Simulation summary

Crystal; Space group; System; Theory; Remark; Highest phonon wavenumber at q = 0 (without LO–TO splitting) [cm⁻¹]
HgYAuGa; F-43m; with the lattice vectors of MgYAuGa; hybrid DFT (HSE06); without LO-TO splitting; 166
AgCuF6; P312; -; hybrid DFT (HSE06); without LO-TO splitting; 527
Ge3Pb5; P-43m; -; DFT (PBEsol); without LO-TO splitting; 174
ordered Mg1.5Zn0.5Au; P4/mmm; -; DFT (PBEsol); without LO-TO splitting; 280
Mg4TaNbN6; Cm; 5 GPa; DFT (PBEsol); without LO-TO splitting; 827
Ni2CuGa; P4/mmm; +6.75% shear strain between [110] and [001]; DFT (PBEsol); without LO-TO splitting; 301
ZnSnSb2; I-42d; (001) plane strained biaxially by +3.6%, remaining dimensions unchanged; DFT (LDA); without LO-TO splitting; 187
MgScNO; P4/mmm; 7.5 GPa; DFT (PBEsol); without LO-TO splitting; 566
In2BiSbS6; Pmn2_1; (100)-plane biaxial strain: +1.5%; DFT (r2SCAN); without LO-TO splitting; 325
cubic NiP2; Pa-3; -; PET-OMAD-S (machine-learned potential); without LO-TO splitting; 469
Pd2InHf; P4/mmm; with the lattice vectors of Pd2InAl; DFT (r2SCAN); without LO-TO splitting; 186
CaPbHf2O6; Imm2; -; PET-OMAD-S (machine-learned potential); without LO-TO splitting; 783
In2Te; Cmcm; (100)-plane biaxial strain: +1%; DFT (PBEsol); without LO-TO splitting; 112
ordered AlAs0.6P0.4; R3m; -; DFT (r2SCAN); without LO-TO splitting; 460
HfV2N; P4/nmm; with the lattice vectors of TiV2N; hybrid DFT (HSE06); without LO-TO splitting; 669
Co2Al2SiGe; Imma; -; DFT (PBEsol); without LO-TO splitting; 413